Q: What does r2SCAN give for (V_N + H) near the interface of polar-oriented GaN with overlying SiO₂ (at a depth of 1.3 Å in GaN, measured from interface 1 between its Ga face (0001) and SiO₂) (remark: one site in one model; the defect moves or rebonds away from this site; includes a wider rearrangement of the stack; an unsure charge correction; the passivant doesn't stay bonded at the defect; its depth differs with its charge; not checked against measurements)?
A: The E_b (>0 bound) vs. interstitial H at 4.8 Å in GaN, E_F = E_VBM(GaN) is 0.18 eV.